{"compound": "BaTi2O5", "space_group": "C2/m", "system": "-1.5% biaxial strain in the (001) plane", "method": "DFT (PBE)", "maximum distance from O to its first-shell neighbors [Å]": 2.217, "strain perpendicular to the (001) plane [%]": 2.263}
{"compound": "TaNbO5", "space_group": "I4mm", "method": "PW91", "atomic volume [A^3/atom]": 19.2}
{"compound": "PdTaNbS6", "system": "two-dimensional crystal, ε_biax = +4% in plane", "method": "PW91", "work function Φ [eV]": 5.71}
{"compound": "Rb2Ni4Zn2O7", "space_group": "P42/mnm", "method": "r2SCAN meta-GGA", "largest local spin magnetic moment μ_spin [μB]": 1.600}
{"compound": "Ni2WO6", "space_group": "P4_2/mnm", "method": "PBE+U", "largest local spin magnetic moment μ_spin [μB]": 1.500}
{"compound": "SrAl2HfO6", "space_group": "I-42m", "method": "PBE+U", "electron effective mass m* [m₀]": 1.15}
{"compound": "MgZnSSe", "space_group": "P3m1", "system": "at 3 GPa", "method": "GLLB-SC", "mh* (harmonic average over directions) [m₀]": 0.456}
{"compound": "hexagonal CuSe", "system": "starting from the P63/mmc structure", "method": "PBE+D3(BJ)", "enthalpy of formation [eV/atom]": -0.06, "experimental value": "formation enthalpy = -39.5 kJ/mol (α, 298.15 K, direct synthesis calorimetry)"}
{"compound": "ordered In0.375Al0.625N", "space_group": "P3m1", "system": "shear strain of +0.75% between the [1-100] and [0001] directions", "method": "DFT (PBEsol)", "computed E_gap [eV]": 0.39}
{"compound": "Sn2Ge4Se3Te3", "space_group": "Cm", "method": "DFT (PBE)", "enthalpy of formation [eV/atom]": -0.24}
{"compound": "defect chalcopyrite HgGa2S4", "system": "uniaxial ε_[001] = +2%, ε⊥ = 0", "method": "PBE+D3(BJ)", "mh* (harmonic average over directions) [m₀]": 0.412}
{"compound": "HfWN2", "space_group": "P-6m2", "method": "DFT (PBE)", "density ρ [g/cc]": 14.58, "average nearest-neighbour interatomic distance [Å]": 2.211, "unit-cell edge length a [Å]": 2.947, "length of lattice vector c [Å]": 5.908, "mean distance between the hafnium site and the 6 closest atoms [Å]": 2.346}